Calculated properties

At the r2SCAN+rVV10 level, β-Si₃N₄(0001) with 6.0 NH₂ per nm² and 6.0 NH per nm², after exchanging 2.0 NH₂ per nm² for F (lateral cell area of 1.50 nm²) (remark: from a provisional projection) shows a pre-modification mean ICOHP of the back bonds to N that survive, at surface Si that becomes bonded to 1 added F of -8.21 eV and a mean ICOHP of remaining silicon–nitrogen back bonds after the modification at surface Si attached to 1 added F of -8.45 eV.
At the r2SCAN+rVV10 level, initially bare AlN(10-10), after replacing 1.1 N per nm² by 3 F each (0.93 nm² cell) (remark: from a provisional projection) shows a pre-modification mean ICOHP of the back bonds to N that survive, at surface Al that becomes bonded to 1 added F of -5.81 eV and a mean ICOHP of remaining aluminum–nitrogen back bonds after the modification at surface Al attached to 1 added F of -5.65 eV.